Simulation summary

formula & space group & system & method & remark & result \\
\hline
ZrTiSe2Te2 & P2/m & 2D slab, 3 monolayers & r²SCAN+SOC & - & E_vac − E_F 5.1 eV \\
Hf5RuRh4 & P4/mmm & (110) surface, 7.0 Å thick film & r2SCAN & - & E_vac − E_F 4.2 eV \\
RbCdSbBr5Cl & P1 & - & HSE06+BSE & - & binding energy of the first direct exciton 0.849 eV; lowest bright exciton energy 3.009 eV; refractive index at λ = 589 nm from the Bethe–Salpeter equation 2.285 \\
TiNbC2 & P4/mmm & (110) surface, 4.4 Å film & r2SCAN & - & density of states N(E) averaged over approximately E_F ± 0.2 eV 0.342 states/eV per atom \\
Sn8GeSi7 & P-4 & substitutional In impurity at the Sn site (site 2 of 4), substituted fraction x = 1/16 & r²SCAN+rVV10 & - & calculated energy gap between occupied and unoccupied states 0.000 eV \\
TaMo3Se7Te & P3m1 & neutral Te-on-Mo antisite (site 2 of 3), 36-atom supercell, referenced to the pure elements & PET-OMAD-S (machine-learned potential) & doubtful: it includes the strain energy of another functional's geometry & ΔE_f 4.3 eV \\
zinc-blende SiGe & F-43m & substitutional Ru impurity at the Si site, substituted fraction x = 1/16 & r2SCAN & doubtful & average of the 4 shortest interatomic distances from the doping site 2.380 Å \\
Pt2Ni2Cu2Al9 & P-3m1 & substitutional Ga impurity at the Al site (next to 6 Ni), substituted fraction x = 1/27 & r2SCAN & - & length of lattice vector a 4.138 Å; lattice parameter c 14.97 Å; average of the 6 shortest interatomic distances from the doping site 2.493 Å; relative change in volume per atom 0.021 % \\
In2GaAlO6 & P1 & neutral O vacancy (site 2 of 6), 30-atom cell, from the pure elements & MACE-MPA-0 (machine-learned potential) & - & ΔE_f 4.4 eV \\
BaSr2Ga2Si2 & Immm & - & PET-OMat-S (machine-learned potential) & - & average volume per atom 29 Å³/atom \\
Pb2RuBiO6 & P2_1/c & (001) surface, 8.3 Å thick film & HSE06 & not the ground state & net spin moment 0.3 Bohr magnetons per atom \\
Hf4ScNb11C16 & Immm & - & mBEEF & - & density of states N(E) averaged over approximately E_F ± 0.4 eV 0.304 states/eV per atom \\
MgCuSnS4 & Imma & neutral S-on-Cu antisite, 28-atom supercell, referenced to the pure elements & r²SCAN-L & doubtful: it includes the strain energy of another functional's geometry & ΔE_f 1.7 eV \\
Cs4Ag2PBi & Amm2 & - & HSE06 & - & calculated maximum gap around the Fermi energy 1.533 eV; calculated energy gap between occupied and unoccupied states 1.533 eV \\
Ag5Al2 & I4/mmm & - & HSE06 & doubtful: it includes the strain energy of another functional's geometry & enthalpy of formation 0.0 eV per atom \\
Nb3WC4 & Fmm2 & - & PET-OMat-S (machine-learned potential) & - & WC–NbC mixing energy (P-6m2 endmembers as reference) -20.43 meV per atom \\